rock-salt GaAs (space group Fm-3m) by PBE+D4 → DOS near E$_F$ (about ±0.2 eV) 0.545 states/eV per atom, ⟨v$_F$⟩ 9.586 10⁵ m/s, energy difference ΔE with respect to the zincblende phase 243.6 meV per atom
Ge3C (space group C2/m), +1% biaxial strain in the (010) plane by r2SCAN meta-GGA → distance from Ge to its farthest first-shell neighbor 2.159 Å, ε$_{zz}$ (z normal to the (010) plane) -0.370 %